Computed values

r2SCAN run on Sc2Ru4GaAl (P4/mmm), Cd substituting for Ga, 1 in 4 finished: substitution energy = 1.93 eV